Simulation summary

compound & symmetry & case & lab value & method & remark & result \\
\hline
tungsten ditelluride & - & two-dimensional crystal & - & PBE & - & mean nearest-neighbour distance 2.755 Å; thickness t measured between outermost atomic centres 4.179 Å; cell parameter a 3.490 Å; b 6.313 Å; average distance from the W site to its 8 nearest neighbors 2.798 Å \\
cubic barium zirconate & - & +3% (001) biaxial strain, out-of-plane dimension fixed & - & PBE & - & mean nearest-neighbour distance 2.328 Å; minimum distance from Ba to its nearest neighbors 3.041 Å; longest Ba–neighbour distance in the first coordination sphere 3.085 Å \\
Mo3ReS8 & Pmm2 & +1.6% biaxial strain in the (010) plane, other dimensions held & - & r²SCAN+D3(BJ) & - & mean nearest-neighbour distance 2.397 Å; minimum distance from Re to its nearest neighbors 2.366 Å; longest Re–neighbour distance in the first coordination sphere 2.400 Å \\
WSeTe & - & sheet, on the lattice of ZrSeTe & - & r²SCAN & - & mean nearest-neighbour distance 2.711 Å; thickness t measured between outermost atomic centres 3.212 Å; average distance from the W site to its 6 nearest neighbors 2.734 Å \\
HfMoPb2S4 & P-6m2 & +4.5% uniaxial strain along [1-100], other dimensions held & - & rev-vdW-DF2 & - & mean nearest-neighbour distance 2.584 Å; minimum distance from Hf to its nearest neighbors 2.545 Å; longest Hf–neighbour distance in the first coordination sphere 2.565 Å \\
B1 lead selenide & - & +1.6% (001) biaxial strain, out-of-plane dimension fixed & - & PBE & - & mean nearest-neighbour distance 3.106 Å; minimum distance from Se to its nearest neighbors 3.106 Å; longest Se–neighbour distance in the first coordination sphere 3.156 Å \\
Hf3Zr3TiN7 & I4mm & -3.6% biaxial strain in the (100) plane, other dimensions held & - & PBE & - & mean nearest-neighbour distance 2.155 Å; minimum distance from Zr to its nearest neighbors 2.114 Å; longest Zr–neighbour distance in the first coordination sphere 2.239 Å \\
ScInTe$_{2}$H$_{2}$ & Pmm2 & - & - & PBEsol & doubtful & mean nearest-neighbour distance 2.282 Å; average distance from the In site to its 2 nearest neighbors 1.916 Å \\
hexagonal lanthanum oxide & P$\bar{3}$m1 & +2% [0001] uniaxial strain, lateral dimensions fixed & - & PBE & - & mean nearest-neighbour distance 2.450 Å; minimum distance from O to its nearest neighbors 2.371 Å; longest O–neighbour distance in the first coordination sphere 2.762 Å \\
CdSn$_{5}$O$_{6}$ & Cm & +1.5% [100] uniaxial strain, lateral dimensions fixed & - & PBE+D3(BJ) & - & mean nearest-neighbour distance 2.206 Å; minimum distance from O to its nearest neighbors 2.162 Å; longest O–neighbour distance in the first coordination sphere 2.333 Å \\
Pt3Zn3Sn2 & Pm & +3.6% shear strain between [010] and [100] & - & PBEsol & - & mean nearest-neighbour distance 2.616 Å; minimum distance from Pt to its nearest neighbors 2.534 Å; longest Pt–neighbour distance in the first coordination sphere 3.224 Å \\
Sc$_{2}$PCl$_{2}$I & - & two-dimensional crystal, biaxial strain ε$_{∥}$ = -1.5% & - & PBEsol & - & mean nearest-neighbour distance 2.567 Å; thickness t measured between outermost atomic centres 8.788 Å; minimum distance from Cl to its nearest neighbors 2.504 Å; longest Cl–neighbour distance in the first coordination sphere 2.509 Å \\
V2O5 & Pbam & on the lattice of Ta2O5 & - & PBE & doubtful: a control may not isolate what it is meant to, or may not be quite as described & mean nearest-neighbour distance 1.729 Å; average distance from the V site to its 5 nearest neighbors 1.883 Å \\
CdPbTe$_{2}$ & P$\bar{4}$m2 & fixed CdHgTe$_{2}$ cell & - & PBEsol & - & mean nearest-neighbour distance 2.763 Å; average distance from the Pb site to its 4 nearest neighbors 2.954 Å \\
Li$_{2}$MgSn & Fm$\bar{3}$m & fixed Li$_{2}$MgPb cell & - & PBE & - & mean nearest-neighbour distance 2.955 Å; average distance from the Sn site to its 8 nearest neighbors 2.955 Å \\
rutile iron(II) fluoride & P4$_{2}$/mnm & +1% [001] uniaxial strain, lateral dimensions fixed & - & PBE & - & mean nearest-neighbour distance 1.998 Å; minimum distance from Fe to its nearest neighbors 1.998 Å; longest Fe–neighbour distance in the first coordination sphere 2.160 Å \\
SrSnO$_{2}$ & P4mm & fixed BaSnO$_{2}$ cell & - & PBEsol & - & mean nearest-neighbour distance 2.296 Å; average distance from the Sr site to its 4 nearest neighbors 2.471 Å \\
MgZnSi$_{2}$N$_{4}$ & P2$_{1}$ & +1.6% [100] uniaxial strain, lateral dimensions fixed & - & PBEsol & - & mean nearest-neighbour distance 1.828 Å; minimum distance from Mg to its nearest neighbors 2.065 Å; longest Mg–neighbour distance in the first coordination sphere 2.123 Å \\
Ga$_{4}$Te$_{3}$Se & P3m1 & +3% [0001] uniaxial strain, lateral dimensions fixed & - & r²SCAN+D3(BJ) & - & mean nearest-neighbour distance 2.527 Å; minimum distance from Se to its nearest neighbors 2.538 Å; longest Se–neighbour distance in the first coordination sphere 2.538 Å \\
cubic HfO2 & Fm-3m & - & a = 5.11 Å (cubic) & r²SCAN & doubtful & mean nearest-neighbour distance 2.180 Å; cell parameter a 5.034 Å; average distance from the Hf site to its 8 nearest neighbors 2.180 Å \\
Sc$_{2}$PbTiO$_{6}$ & Pmn2$_{1}$ & fixed Sc$_{2}$PbZrO$_{6}$ cell & - & PBE & - & mean nearest-neighbour distance 2.048 Å; average distance from the Ti site to its 6 nearest neighbors 2.067 Å \\
HfTiZr$_{2}$O$_{8}$ & P$\bar{4}$2m & +3% [001] uniaxial strain, lateral dimensions fixed & - & PBE & - & mean nearest-neighbour distance 2.016 Å; minimum distance from O to its nearest neighbors 1.878 Å \\
MgZn3O4 & P-4m2 & +4.5% uniaxial strain along [110], other dimensions held & - & PBEsol & - & mean nearest-neighbour distance 2.000 Å; minimum distance from O to its nearest neighbors 2.000 Å; longest O–neighbour distance in the first coordination sphere 2.005 Å \\
Ag$_{2}$Pb$_{3}$ & P$\bar{3}$m1 & fixed Ag$_{2}$Sn$_{3}$ cell & - & PBE & - & mean nearest-neighbour distance 2.939 Å; average distance from the Pb site to its first coordination shell 3.222 Å \\
GeSe & - & sheet, on the lattice of SnSe & - & PBE & - & mean nearest-neighbour distance 2.515 Å; thickness t measured between outermost atomic centres 2.493 Å; average distance from the Ge site to its 5 nearest neighbors 2.980 Å \\
RbYCr$_{2}$O$_{6}$ & P4/mmm & -3.6% [100] uniaxial strain, lateral dimensions fixed & - & PBE & - & mean nearest-neighbour distance 2.028 Å; minimum distance from O to its nearest neighbors 1.840 Å; longest O–neighbour distance in the first coordination sphere 1.968 Å \\
CoPt3Si4 & Pm & +1.5% shear strain between [010] and [001] & - & PBEsol & - & mean nearest-neighbour distance 2.347 Å; minimum distance from Co to its nearest neighbors 2.295 Å; longest Co–neighbour distance in the first coordination sphere 2.879 Å \\
TaSiAs & P4/nmm & +1% (001) biaxial strain, out-of-plane dimension fixed & - & PBEsol & - & mean nearest-neighbour distance 2.617 Å; minimum distance from Ta to its nearest neighbors 2.666 Å; longest Ta–neighbour distance in the first coordination sphere 2.799 Å \\
zinc-blende GaP & F-43m & +2% uniaxial strain along [110], other dimensions held & - & PBEsol & - & mean nearest-neighbour distance 2.365 Å; minimum distance from Ga to its nearest neighbors 2.365 Å; longest Ga–neighbour distance in the first coordination sphere 2.380 Å \\
Nb4CN3 & Cmmm & +4.5% shear strain between [001] and [100] & - & r²SCAN & - & mean nearest-neighbour distance 2.156 Å; minimum distance from N to its nearest neighbors 2.171 Å; longest N–neighbour distance in the first coordination sphere 2.375 Å \\
MoReTe4 & - & sheet & - & PBE & - & mean nearest-neighbour distance 2.707 Å; thickness t measured between outermost atomic centres 4.040 Å; cell parameter a 3.412 Å; b 6.285 Å; average distance from the Te site to its 3 nearest neighbors 2.752 Å \\
Ag2CuIn & P3m1 & +6.75% shear strain between [11-20] and [0001] & - & r²SCAN & - & mean nearest-neighbour distance 2.695 Å; minimum distance from In to its nearest neighbors 2.691 Å; longest In–neighbour distance in the first coordination sphere 3.171 Å \\